Simulation summary

Calculations on Ti$_6$Fe$_{24}$AlSi$_{17}$ (Immm) with r²SCAN yield a formation energy per atom of -0.4 eV atom⁻¹. Calculations on MgCoSb$_6$ (C2/c) with r²SCAN+rVV10 yield a formation energy per atom of -0.1 eV atom⁻¹. Calculations on Y3ZrCr6Mn2Al6C6 (Cm) with r²SCAN yield a formation energy per atom of -0.4 eV atom⁻¹. With r²SCAN, we obtain for Al3B (P-3) (no spin) a formation energy per atom of 0.1 eV atom⁻¹. With r²SCAN+U+rVV10, we obtain for MnFe$_2$O$_4$ (manganese ferrite) (P$\bar{3}$m1) a formation energy per atom of -1.7 eV atom⁻¹. Experiment gives MnFe2O4 (Fd-3m) a formation enthalpy of -1226.3 kJ/mol (298 K). With r²SCAN, we obtain for Mn$_3$Ni$_{14}$Be$_8$Si$_3$ (P4/mmm) a formation energy per atom of -0.4 eV atom⁻¹. Calculations on Cu$_3$InO$_6$ (P2$_1$/c) with r²SCAN yield a formation energy per atom of -0.8 eV atom⁻¹. Calculations on VF$_4$ (vanadium tetrafluoride) (P2$_1$/c) with r²SCAN yield a formation energy per atom of -3.1 eV atom⁻¹. When it is measured, the formation enthalpy is -1340 kJ/mol. With r²SCAN+U, we obtain for Gd$_2$VO$_5$ (Pna2$_1$) a formation energy per atom of -3.3 eV atom⁻¹. With r²SCAN, we obtain for LuFe$_3$CoB (P6/mmm) a formation energy per atom of -0.2 eV atom⁻¹. Calculations on CuMgAlTe$_3$ (C222$_1$) with r²SCAN+rVV10 yield a formation energy per atom of -0.6 eV atom⁻¹. Calculations on Zr2W3B3 (P21/m) with r²SCAN yield a formation energy per atom of -0.6 eV atom⁻¹. Calculations on VCo$_2$Pt (Pmmn) with r²SCAN yield a formation energy per atom of -0.2 eV atom⁻¹. Calculations on TiCo$_2$Zn (Fm$\bar{3}$m) (spin-unpolarized) with r²SCAN yield a formation energy per atom of -0.3 eV atom⁻¹. With r²SCAN, we obtain for BaBiCuF7 (P21/c) a formation energy per atom of -2.9 eV atom⁻¹. Calculations on wurtzite lithium bromide with r²SCAN yield a formation energy per atom of -1.7 eV atom⁻¹. When LiBr (NaCl type, Fm-3m) is measured, the formation enthalpy is -83.9 kcal/mol (298 K). With r²SCAN, we obtain for Cr$_2$Sn (Fmmm) a formation energy per atom of 0.1 eV atom⁻¹. With r²SCAN, we obtain for Ta$_7$Si (C2/m) a formation energy per atom of -0.2 eV atom⁻¹. Calculations on InN (indium nitride) (P4$_2$/mnm) with r²SCAN yield a formation energy per atom of -0.1 eV atom⁻¹. Experiment gives InN (P63mc) a formation enthalpy of -4.8 kcal/mol, or -0.104 eV/atom (298 K). Calculations on YCrNbO7 (P21/c) with r²SCAN+rVV10 yield a formation energy per atom of -2.8 eV atom⁻¹. Calculations on Fe$_3$O$_2$F$_5$ (P2$_1$/c) with r²SCAN+U yield a formation energy per atom of -2.3 eV atom⁻¹. With r²SCAN+rVV10, we obtain for Zn$_3$Sn$_3$P$_4$ (I$\bar{4}$m2) a formation energy per atom of -0.2 eV atom⁻¹. Calculations on Ca5Zr3Ge6SiTeO28 (P1) with r²SCAN yield a formation energy per atom of -2.6 eV atom⁻¹. Calculations on Sc2Te2Se (C2/c) with r²SCAN+rVV10 yield a formation energy per atom of -1.6 eV atom⁻¹.